Simulation summary

At the r2SCAN+U level, a neutral missing Ni atom (Va_Ni) in Ni₂V₄O₉ (nickel vanadium oxide) in Cc (in the nickel-rich limit) shows an E_f of 0.62 eV.
According to DFT-r2SCAN, a neutral Fe vacancy in Fe5Si3 in P63/mcm (Fe-rich) has an E_f of 1.12 eV.
According to DFT-r2SCAN, a neutral missing Os atom (VOs) in B2 OsZr (in the osmium-rich limit) has an E_f of 1.57 eV.
According to DFT-r2SCAN, a neutral missing O atom (VO) in La₂ZrO₅ (lanthanum zirconium oxide) in C2/c (in the oxygen-rich limit) has an E_f of 6.34 eV.
According to DFT-r2SCAN, a neutral missing Te atom (VTe) in Al₂SiTe in C2/m (in the tellurium-rich limit) has an E_f of 3.26 eV.
At the DFT-HSE06 level, a neutral missing Se atom (VSe) in Mg₂HgZnSe₄ (magnesium mercury zinc selenide) in I4̄2m (in the selenium-rich limit) shows an E_f of 2.70 eV.
At the r2SCAN+rVV10 level, a neutral missing O atom (VO) in Bi₅Ir₂O₁₂ (bismuth iridium oxide) in C2/m (in the oxygen-rich limit) shows an E_f of 1.66 eV.
According to r2SCAN+rVV10, a neutral missing Se atom (VSe) in FeNb₄Se₈ (iron niobium selenide) in P6₃/mmc (in the selenium-rich limit) has an E_f of 3.28 eV.
At the r2SCAN+rVV10 level, a neutral missing Ti atom (VTi) in brookite titanium(IV) oxide (in the titanium-rich limit) shows an E_f of 13.66 eV.
According to DFT-r2SCAN, a neutral missing O atom (VO) in Gd₃YO₆ (gadolinium yttrium oxide) in R3̄ (in the oxygen-rich limit) has an E_f of 6.81 eV.
According to DFT-r2SCAN, a neutral missing Cu atom (VCu) in CuGeAsSe in Pmn2₁ (in the copper-rich limit) has an E_f of 0.35 eV.
At the r2SCAN+D4 level, a neutral Te vacancy in TmBiTe3 in R3m (Te-rich) shows an E_f of 2.05 eV.
According to DFT-r2SCAN, a neutral Hf vacancy in HfRh2Sn2 in I4/mmm (Hf-rich) has an E_f of 1.66 eV.
According to r2SCAN+U, a neutral O vacancy in alpha-MnMoO4 in C2/m (O-rich) has an E_f of 4.24 eV.
According to DFT-r2SCAN, a neutral missing N atom (VN) in Ba₂W₂N₅ (barium tungsten nitride) in C2/m (in the nitrogen-rich limit) has an E_f of 2.08 eV.
At the r2SCAN+rVV10 level, a neutral Se vacancy in CsLaCdSe3 in Cmcm (Se-rich) shows an E_f of 3.07 eV.